Computed values

An O atom (neighbours In at 2.03 Å (which has 5 O), Ga at 2.08 Å (4 O), In at 2.14 Å (6 O), In at 2.19 Å (6 O); H at 2.29 Å; 2.29 Å from the defect) at interstitial H (charge -1; as H on metal; nearest metals Ga at 1.8 Å, In at 1.8 Å, Zn at 2.9 Å, In at 3.0 Å and In at 3.3 Å) in non-crystalline In–Ga–Zn oxide with [In]:[Ga]:[Zn] = 3:1:2 was studied in HSE06 ΔSCF on r2SCAN geometries (remark: not checked against measurements; a learned potential made the glass; usually not the lowest form at this charge; without the cell's charged background, about 0.2 eV higher per unit of positive charge), where its core-level O 1s binding-energy shift (relative to its element's mean in the defect-free film) equals 0.07 eV.

Within ωB97M-V/SMD//B3LYP-D4, the aqueous cleavage of the Y-O bond of Y(OH)2(H2O)-OSi(OH)3 (a cluster model of a silicate of Y) by HCl (3 further explicit waters, etchant at 1 mol/L, its parts already together, a path on which the metal first binds the new group) (remark: this method missed its lab check; the metal has fewer neighbors than in many solids, so may react far more easily than its film; the metal may hold too few waters; ωB97M-V's barriers on metals are below measured ones; forms with a further bridge, which can be much lower, were left out) is found to have a gas-phase electronic part of the Gibbs energy barrier at 25 °C of -1.3 kJ/mol, a continuum solvation part of the Gibbs energy barrier at 25 °C of 36.4 kJ/mol, a zero-point part of the Gibbs energy barrier at 25 °C of -1.3 kJ/mol, a thermal enthalpy part of the Gibbs energy barrier at 25 °C of -4.6 kJ/mol and an entropic (-TΔS) part of the Gibbs energy barrier at 25 °C of 9.9 kJ/mol.

An O atom (bonded to 2 In and 1 Ga at 1.80 to 2.12 Å) (the higher in coupling of 2 such) in non-crystalline In–Ga–Zn oxide with [In]:[Ga]:[Zn] = 2:2:1 (defect-free, quenched sample 2) was studied in r2SCAN with semicore states (remark: such values missed their lab check; a learned potential made the glass), where its quadrupole coupling C_Q of ¹⁷O equals 4.33 MHz.

Within r2SCAN+rVV10, the reaction H* + H* → H2(g) (recombinative desorption) at the two atoms of one dimer (Si-H and Si-H) on H-covered Si(001)-2×1, strained by −1.5% in its plane (2.29 nm² cell) is found to have a zero-point correction to the activation barrier of -0.10 eV and a zero-point correction to the reaction energy (to the separated products) of -0.16 eV.

A Zn atom (bonded to 4 O at 1.95 to 2.08 Å) in non-crystalline In–Ga–Zn oxide with [In]:[Ga]:[Zn] = 1:1:2 (defect-free, quenched sample 6) was studied in LAK on r2SCAN geometries (remark: such values missed their lab check; a learned potential made the glass), where its quadrupole coupling C_Q of ⁶⁷Zn equals 17.7 MHz.

Within r2SCAN-D4//ωB97X-D3(BJ), the gas-phase ligand-exchange reaction MoBr4 + Si2H6 → MoHBr3 + SiH3SiH2Br (remark: not checked against measurements) is found to have an activation enthalpy at 298 K (from separated reactants, triplet path) of 91.8 kJ/mol.

Within r2SCAN, O_i in a-In-Ga-O (In:Ga = 1:5) (charge 0, as a peroxide ion, with O bonded to Ga at 2.00 Å, Ga at 2.02 Å, and O bonded to Ga at 1.86 Å, In at 2.52 Å) (remark: a learned potential made the glass) is found to have a O-O bond length of 1.457 Å, a highest harmonic wavenumber of the defect's atoms, with the host held of 945 cm-1 and a mean Bader charge of that O of -0.72 e.

The reaction O-H* + MoCl5 → O-MoCl4* + HCl (first ligand exchange) on α-cristobalite SiO2(101) with 4.9 Q3 silanols (single Si-OH) per nm² (1.63 nm² cell) was studied in r2SCAN+rVV10 (remark: this method missed its lab check on barriers), where its activation barrier (from the adsorbed state) equals 0.51 eV, its transition-state energy (relative to the separated reactants) equals -0.44 eV, its reverse barrier (from an intermediate) equals 0.60 eV and its overall barrier (largest rise from any state to a later one, desorption included) equals 0.52 eV.

the gas-phase electron-impact dissociative ionization SnFBr2 + e⁻ → F⁺ + SnBr2 + 2e⁻ was studied in CCSD(T)//ωB97X-D3(BJ) (remark: not checked against measurements), where its thermochemical threshold energy at 0 K equals 20.30 eV.

Within rev-vdW-DF2, an ordered monolayer of the phosphonic acid C8H19O3P (R-PO(OH)2 → RPO3H* + ½ H2, R = octyl) on bare Ir(111) (5.24 molecules per nm², 1 per cell) (remark: not checked against measurements; a thicker slab probably binds a little more strongly) is found to have a reaction energy per molecule (from the uncoated surface and the gas, negative if favourable) of -1.80 eV and a reaction energy per area (from the uncoated surface and the gas, negative if favourable) of -9.4 eV/nm².

An O atom (bonded to 3 In and 1 Zn; 3.88 Å from the defect) at an O vacancy (charge +2; the missing O was bonded to 2 In and 2 Zn; nearest metals Zn at 2.2 Å, Zn at 2.4 Å, In at 2.5 Å, In at 2.7 Å and Ga at 2.9 Å) in non-crystalline In–Ga–Zn oxide with [In]:[Ga]:[Zn] = 2:1:1 was studied in r2SCAN (remark: not checked against measurements; a learned potential made the glass; includes a lasting rearrangement of the glass; without the cell's charged background, about 0.2 eV higher per unit of positive charge; with the core hole its sign may differ), where its initial-state O 1s binding-energy shift (relative to its element's mean in the defect-free film) equals -0.01 eV and its initial-state O 1s binding-energy shift (relative to the same atom without the defect) equals 0.18 eV.

the potassium–zirconium neutral-atom pair in isolation (lowest electronic state found) was studied in scalar-relativistic r2SCAN, where its highest occupied orbital energy (1.2 Å apart) equals -3.75 eV, its highest occupied orbital energy (1.3 Å apart) equals -3.46 eV, its highest occupied orbital energy (1.4 Å apart) equals -3.37 eV, its highest occupied orbital energy (1.5 Å apart) equals -3.30 eV, its highest occupied orbital energy (1.6 Å apart) equals -3.25 eV and its highest occupied orbital energy (1.8 Å apart) equals -3.03 eV.

Within B2GP-PLYP-D3(BJ)//ωB97X-D3(BJ), the gas-phase dissociative electron attachment e⁻ + ScH2(NH2) → ScH(NH2)⁻ + H (remark: not checked against measurements) is found to have a thermochemical threshold energy at 0 K of 2.44 eV.

One CH4 molecule in amorphous Si4O5N2 (at one cell's lowest site, centred 2.63 Å from the nearest atom of the undisturbed glass, closest contact H to O 2.17 Å, at rest) was studied in r2SCAN+rVV10 (remark: a learned potential made the glass), where its harmonic wavenumber of the guest with the glass held still (7th highest mode) equals 1330 cm-1, its harmonic wavenumber of the guest with the glass held still (8th highest mode) equals 1320 cm-1, its harmonic wavenumber of the guest with the glass held still (9th highest mode) equals 1320 cm-1, its harmonic wavenumber of the guest with the glass held still (10th highest mode) equals 350 cm-1, its harmonic wavenumber of the guest with the glass held still (11th highest mode) equals 330 cm-1 and its harmonic wavenumber of the guest with the glass held still (12th highest mode) equals 250 cm-1.

Within HSE06 on r2SCAN geometries, an H atom (of a hydroxyl; nearest O at 0.988 and 1.68 Å; its O has In at 2.12 Å (which has 6 O), In at 2.31 Å (6 O)) at interstitial H (charge -1; as a hydroxyl; nearest metals In at 2.6 Å, In at 2.6 Å, In at 2.8 Å, In at 2.9 Å and In at 3.0 Å) in amorphous In2O3 (remark: such values missed their lab check, which had only other elements; a learned potential made the glass; it may ionize in a larger cell; metals trap two of the electrons, and in HSE06 such forms are almost never as stable as charge +1; includes a lasting rearrangement of the glass) is found to have a quadrupole coupling C_Q of ²H of 0.223 MHz and a field-gradient asymmetry η of 0.01.

The reaction Cl(g) → Cl(surface) on initially unpassivated nickel (111) surface with chlorine adsorbed to an areal density of 19.2 atoms/nm² (0.62 nm² cell) was studied in r2SCAN+rVV10 (remark: this method missed its lab check; a lower structure may exist; a rebuilt layer, which a real surface needn't reach), where its mean reaction energy (from zero up to this coverage) equals -2.90 eV.

Within PW6B95-D3(BJ)//ωB97X-D3(BJ), the gas-phase ligand-exchange reaction SiHCl3 + AlI3 → SiCl3I + AlHI2 (remark: not checked against measurements) is found to have an activation enthalpy at 298 K (from separated reactants, singlet path) of 77.6 kJ/mol.

Within r2SCAN+rVV10, α-PbO2-structured TiO2 with 1 Nd_Ti and 1 Ta_Ti substitutions in 8 formula units (lowest arrangement found, stress-free, space group P1) (remark: not checked against measurements; the α-PbO2-type cell is partly reconstructed; the α-PbO2-type cell's phonons weren't tested) is found to have a mean bond length of Ti of 1.942 Å, an effective coordination number of Ti of 5.5, a mean bond length of Ta of 2.091 Å, an effective coordination number of Ta of 7.1, a mean bond length of Nd of 2.377 Å and an effective coordination number of Nd of 7.4.

Within RPBE, a Si dangling bond bonded to two C atoms and one N atom near the interface between nitrided SiO2 and 4H-SiC(11-20) (0.6 Å into the 4H-SiC from interface 1, total charge 0, reaction: Si• + H2O → Si-OH + H) (remark: one path at one site in one model; an end point may not be fully relaxed; more than one step, with one saddle converged; not checked against measurements) is found to have an energy of the transition state relative to the neutral dangling bond alone and H2O in the gas of 1.51 eV.

SiHI3* dissociation to SiHI2* + I* over the hexagonal MoSi2(10-11) surface with Si termination was studied in harmonic transition-state theory on RPBE//rev-vdW-DF2 (remark: the saddle is mainly another motion than the bond's breaking; further bonds break past the saddle; the reactant is unbound in this method, so this means little), where its log10 of the forward rate constant in s⁻¹ (200 °C) equals 9.4, its log10 of the forward rate constant in s⁻¹ (300 °C) equals 10.0 and its log10 of the forward rate constant in s⁻¹ (400 °C) equals 10.4.

Mg-substituted GaN (P63mc, Ga-site dopant fraction 2.08%, dopant density 9.2×10²⁰ cm⁻³) (periodic array of neutral dopants, at the undoped r2SCAN lattice, no spin-orbit coupling) was studied in LAK on r2SCAN geometries (remark: not checked against measurements), where its band velocity relative to the undoped band's (corrected for the array's band folding, at the Fermi surface) equals 0.93, its spectral weight kept by the unfolded band (at the Fermi surface) equals 91 %, its share of the band on Mg (at the Fermi surface) equals 0.5 % and its share of the band on the replaced atom before doping (at the Fermi surface) equals 0.5 %.

Within r2SCAN+rVV10//rev-vdW-DF2, W(C6H6)2(g) + 2 SiCl4(g) + 4 H2(g) → WSi2(s) + 2 C6H6(g) + 8 HCl(g) (remark: this method missed its lab check, putting depositions too far uphill) is found to have an electronic reaction energy of 2.69 eV, a reaction free energy with each gas at 1 bar (200 °C) of 0.40 eV, a reaction free energy with each gas at 1 bar (300 °C) of -0.08 eV and a reaction free energy with each gas at 1 bar (400 °C) of -0.56 eV.

Ba3Ga2Al3 in P63/mmc (r2SCAN structure) was studied in PBEsol, where its ballistic conductance per area (across the (0001) plane) equals 0.276 ×10¹⁵ S/m², its ballistic conductance per area (across the (10-10) plane) equals 0.222 ×10¹⁵ S/m², its ballistic conductance per area (across the (11-20) plane) equals 0.222 ×10¹⁵ S/m² and its ballistic conductance per area (across the (10-11) plane) equals 0.242 ×10¹⁵ S/m².

H trapped at a vacancy of Al in AuAl2 in Fm-3m (H next to 1 Au and 1 Al) was studied in PBEsol on rescaled r2SCAN geometries (remark: not checked against measurements), where its binding energy of interstitial H to the vacancy (positive if they attract, without zero-point energy) equals 0.76 eV and its binding energy of interstitial H to the vacancy (positive if they attract, with zero-point energy from r2SCAN) equals 0.78 eV.

the H⁺ + HOSO3⁻ ion-pair channel of gas-phase H2SO4 under electron impact (parent molecule: sulfuric acid) was studied in PBE0-D3(BJ)//ωB97X-D3(BJ) (remark: not checked against measurements), where its thermochemical threshold energy at 0 K equals 13.54 eV.

the chlorine–tantalum neutral-atom pair in isolation (lowest electronic state found, head-on collision, by centre-of-mass energy) was studied in scalar-relativistic r2SCAN (remark: not checked against measurements; lacks spin-orbit coupling, which matters here), where its distance of closest approach (at 1 eV) equals 1.703 Å, its distance of closest approach (at 3 eV) equals 1.647 Å, its distance of closest approach (at 10 eV) equals 1.514 Å, its distance of closest approach (at 30 eV) equals 1.321 Å and its distance of closest approach (at 100 eV) equals 1.059 Å.

4H-SiC:Sn (P63mc, 1.56% of C sites, [Sn] = 7.6×10²⁰ cm⁻³) (periodic array of neutral dopants, site beside 4 Si (hexagonal), at the undoped r2SCAN lattice, site symmetry 3m, no spin-orbit coupling) was studied in LAK on r2SCAN geometries (remark: not checked against measurements; another form is close in energy, and other methods may prefer it), where its band velocity relative to the undoped band's (corrected for the array's band folding, conduction band, at the level that one electron per dopant would reach) equals 0.98, its spectral weight kept by the unfolded band (conduction band, at the level that one electron per dopant would reach) equals 95 %, its share of the band on Sn (conduction band, at the level that one electron per dopant would reach) equals 2.9 % and its share of the band on the replaced atom before doping (conduction band, at the level that one electron per dopant would reach) equals 0.3 %.

Within r2SCAN+rVV10//rev-vdW-DF2, the reaction CH3CHCHC* → CH2CHCHC* + H* on Al-terminated θ-CuAl2(001) (remark: the same calculation in rev-vdW-DF2 missed its lab check) is found to have an activation barrier from the adsorbed reactant of 1.33 eV.

Cu_1 on W(100) was studied in r2SCAN+rVV10 (remark: this method missed its lab check on barriers; the slab's magnetism may be an artefact), where its hopping diffusion barrier in the easiest direction equals 0.760 eV and its hopping diffusion barrier in the second easiest direction equals 0.814 eV.

the gas-phase reaction Lu(OtBu)3 → Lu(OH)(OtBu)2 + Me2C=CH2 was studied in PBE0-D3(BJ) (remark: not checked against measurements), where its reaction enthalpy at 298 K equals 71.4 kJ/mol and its reaction entropy at 298 K and 1 bar equals 176 J/(mol K).

monoclinic (P21/c) Hf0.5Zr0.5O2 with Ge on 18.8% of the cation sites (stress-free, one quasi-random Hf13Zr13Ge6O64 cell) was studied in r2SCAN (remark: the monoclinic phase is strongly distorted), where its mean static permittivity (at fixed strain) equals 18.6, its lowest principal static permittivity (at fixed strain) equals 15.6, its middle principal static permittivity (at fixed strain) equals 19.2 and its highest principal static permittivity (at fixed strain) equals 21.1.

CH3C(O)CHO(ads) → CH3C(O)CO(ads) + H(ads) on the Cu(111) surface was studied in RPBE//rev-vdW-DF2 (remark: the reactant is unbound in this method, so this means little), where its activation barrier from the adsorbed reactant equals 0.93 eV.